Computed values

r²SCAN, with independent particles predicts that BaTl2 in P6_3/mmc has a k_film(365 nm) of 2.91 and an index of refraction of the film at 365 nm of 1.70. DFT (r2SCAN) predicts that RbAgHfTe3 in P21/m has a density of 6.33 g/cm^3, a decomposition energy (negative if stable) of -5 meV/atom and a cohesive energy Ec of 3.72 eV per atom. DFT (r2SCAN) predicts that SrTi2O5 in C2 has a net magnetic moment μ of 0.00 Bohr magnetons per atom. Boltzmann equation in r²SCAN+rVV10 predicts that CuAlTeS in Cc has a Wigner coherence term as a fraction of the total lattice thermal conductivity at 300 K (r2SCAN, Boltzmann transport) of 1.02 %, a ratio of maximum to minimum directional lattice thermal conductivity at 300 K from the Boltzmann transport equation with the r2SCAN functional of 1.28, a minimum over directions of the lattice thermal conductivity κl at 300 K from r2SCAN Boltzmann transport of 6.75 W m⁻¹ K⁻¹, a mean relative phonon linewidth at 300 K (BTE, r2SCAN) of 2.03 % and a mean κ_lat at T = 300 K obtained by solving the phonon Boltzmann equation with r2SCAN force constants of 7.59 W m⁻¹ K⁻¹. DFT (r2SCAN) predicts that the (0001) surface of YNi3 in R-3m has a surface energy γ of 1.65 J m⁻². hybrid DFT (HSE06) gives DyTiSbO6 in P312 a density of 6.35 g/cm^3 and a decomposition energy (negative if stable) of 18 meV/atom. r²SCAN+rVV10 gives Bi3AsTe6 in Pm a volume per atom of 33.4 Å3/atom. DFT (r2SCAN) predicts that orthorhombic lanthanum vanadite has an elastic shear modulus of 73 GPa and a Young's modulus of 194 GPa. r²SCAN, at 300 K with vibrations gives VSiO3 in C2/c a mean atomic volume at T = 300 K (r²SCAN, lattice vibrations included) of 10.53 Å3/atom. r²SCAN+rVV10 predicts that Pr2Tb3Ga4 in Pnma (wavelength: 633, thickness: 10) has a b* value of 11, a C* (CIE L*C*h) of 12, a solar absorptance of a flat surface of 46 %, a visible light transmittance of a film 10 nm thick of 40 %, a width of the hyperbolic energy window of 0.00 eV and a ΔR between polarizations at 633 nm of 10 points. hybrid DFT (HSE06) predicts that potassium nitrite in P2_1/c has a calculated smallest valence-to-conduction band separation at the same k-point of 4.56 eV. DFT (r2SCAN) gives ScHf in P-3m1 (treated as non-magnetic) a density of 7.91 g/cm^3, a cohesive energy Ec of 5.17 eV per atom and a density of states at the Fermi energy of 1.498 per eV per atom. PBEsol, with independent particles predicts that ScRu3Al2 in P-3m1 (gap: HSE06, wavelength: 193, period: 100, width: 30, height: 150) has an index of refraction of the film at 193 nm of 1.45 and a k_film(193 nm) of 2.06. DFT (r2SCAN) gives Li3Nb4VO12 in P1 a volume per atom of 10.7 Å3/atom. r²SCAN+rVV10 gives LaSbTe in P4/nmm a net magnetic moment μ of 0.00 Bohr magnetons per atom. hybrid DFT (HSE06) gives AgAlGeTe4 in I-4 a calculated smallest valence-to-conduction band separation at the same k-point of 1.76 eV and a calculated energy gap including spin-orbit interaction of 0.85 eV.